- NaTa3N5 in Cmcm: r2SCAN ω$_{p}$ 2.46 eV, root-mean-square Fermi velocity 3.26 ×10⁵ m/s, product of electrical resistivity ρ and carrier mean free path λ 27.8 ×10⁻¹⁶ Ω m², smallest intraband plasma frequency 2.39 eV, largest principal value of ω$_{p}$ 2.57 eV, electrical resistivity times electron mean free path (ρ·λ) for transport along the best axis 26.2 ×10⁻¹⁶ Ω m²
- Nb$_{2}$V$_{2}$CoNi in Amm2: r2SCAN ω$_{p}$ 1.48 eV, root-mean-square Fermi velocity 1.10 ×10⁵ m/s, product of electrical resistivity ρ and carrier mean free path λ 27.5 ×10⁻¹⁶ Ω m², smallest intraband plasma frequency 1.08 eV, largest principal value of ω$_{p}$ 1.82 eV, electrical resistivity times electron mean free path (ρ·λ) for transport along the best axis 19.3 ×10⁻¹⁶ Ω m²